DFT (r2SCAN) predicts that a Mn-for-Cu substitution (MnCu) (next to 10 Cu and 2 Ni) in NiCu8 [I4/mmm] (substitution level 1/24) has a DOS near EF (about ±0.4 eV) of 0.346 states/eV per atom, a degree of spin polarisation around EF of -2.12 %, a net spin magnetisation per cell of 4.229 Bohr magnetons and a largest on-site spin moment of 3.868 Bohr magnetons. MACE-MPA-0 (machine-learned potential) predicts that Ba2LaAg6 [P6/mmm] has a minimum optical phonon frequency ω_min at the Γ point (imaginary modes negative) of 47.58 cm-1. hybrid DFT (HSE06) gives a P-for-Se substitution (PSe) in Be3ZnS3Se [R3m] (substitution level 1/4) a calculated largest gap near EF of 1.773 eV and a calculated HOMO-LUMO gap of 0.000 eV. vdW-DF-cx gives the neutral S self-interstitial (S_i) in Y6BS5 [C2/m] (pure-element reservoirs, 36-atom supercell) (remark: doubtful: it includes the strain energy of another functional's geometry) a ΔEf of 0.57 eV. MACE-MPA-0 (machine-learned potential) predicts that a S-for-O substitution (SO) (site 1 of 3) in ZnSiO3 [Ibam] (substitution level 1/24) has a substitutional energy of 3.02 eV. In experiments on CuI (F-43m), the ionisation energy is 6 eV (photoemission threshold). rVV10 gives a sheet of CuI [P-3m1] (3 layers) an ionisation energy of 4.91 eV. DFT (LDA) gives Hf2TiS4Se2 [P-3m1] a B0 of 48 GPa. DFT (r2SCAN) gives Cs2Rb3CuSb2 [R3m] a formation energy referenced to the R-3m phases of Cs5CuSb2 and Rb5CuSb2 of -12.67 meV per atom. PET-OMat-S (machine-learned potential) predicts that a neutral Se-on-Pd antisite in K2PdSe2 [Immm] (35-atom cell, from the pure elements) has a ΔEf of 0.76 eV. DFT (PBEsol) predicts that the (100) surface of Sr2Zr2Sb2OF2 [I4/mmm] (4.3 Å film) has an electron affinity of 3.12 eV. rev-vdW-DF2 gives InGa3TeSe2S [Pm] a B0 of 26 GPa. DFT (PBEsol) gives the (101) surface of NaAlPo2 [I4/mcm] (10.7 Å film) an ionisation energy of 4.75 eV.